Computed values

1. AbBcBbA BcCaCcB-stacked bilayer WSi₂N₄ with parallel layer orientation, biaxial strain of +2%, stacking sequence read from the bottom up, capital letters denote anions: DFT-LDA (remark: not checked against measurements) valence band maximum relative to the vacuum above -4.949 eV, conduction band minimum relative to the vacuum above -3.586 eV
2. reaction CNH* → NH* + C* on Al/Cu-terminated η2-CuAl(001) (axes b < c < a): rev-vdW-DF2 (remark: this method missed its lab check; the surface itself rearranges) activation barrier from the adsorbed reactant 1.18 eV
3. WN (tungsten nitride) (space group Pm3̄m), V_W–B complex, B in 3-fold N coordination: r2SCAN+rVV10 on rescaled r2SCAN geometries (remark: not checked against measurements) binding energy of interstitial B to the vacancy (positive if they attract, without zero-point energy) 0.91 eV, binding energy of interstitial B to the vacancy (positive if they attract, with zero-point energy from r2SCAN) 0.90 eV
4. a shorted capacitor of tetragonal (P4mm) PbTiO3 (001) between Co-ended CoAl(001) electrodes, 16 cation planes thick, ending in TiO2 below and PbO above, CsCl-type CoAl strained to fit the film, abrupt single-domain model, polarized toward the top interface, at the interface that the polarization points toward: r2SCAN+rVV10 (remark: not checked against measurements) distance from the film's outermost cations to the electrode's first plane 2.21 Å, buckling of the electrode's first plane 0.33 Å, Bader charge of the nearer half of the electrode -0.29 e/nm², mean Bader charge of the film's outermost O -1.19 e, greatest height of the film's O beyond its outermost cations -0.04 Å
5. cubic BN, C substitutional on B complexed with a C substitutional on N, charge +1, spin 1/2, about Cs symmetry, nucleus: N with 4 B at 1.54 to 1.59 Å, 2.59 Å from the atom with the most spin, mean of 2 alike: HSE net p spin on the atom (in its PAW sphere) 0.041 electrons
6. monoclinic HfO₂, Si substitutional on Hf complexed with a Hf vacancy, charge state -3, C1 symmetry: HSE06 at r2SCAN's lattice mean distance from Si to 2 O neighbours (for the defect's Si) 1.580 Å
7. reaction Ru(Me-amd)2(CO)2* → Ru(Me-amd)(CO)2* + Me-amd* on Al-terminated RuAl(100) precovered with 1.9 Me-amd per nm², 1.61 nm² cell, Me-amd: N,N'-dimethylacetamidinate: r2SCAN+rVV10//rev-vdW-DF2 (remark: the same calculation in rev-vdW-DF2 missed its lab check on clean surfaces' barriers; any barrier to entering the layer is left out; DFT didn't follow the whole path) energy of the transition state relative to the gas-phase reactant -1.32 eV
8. zinc-blende Si₀.₅Ge₀.₅ (space group F4̄3m), B substitutional on Ge complexed with a Si vacancy, an ordered alloy, charge -1, C3v symmetry, local vibrational mode: the highest of 3, 2-fold degenerate: HSE06 at r2SCAN's lattice (remark: the ground state's spin is unsure; another spin is lower in r2SCAN) harmonic wavenumber (64-site cell, one k-point) 696 cm-1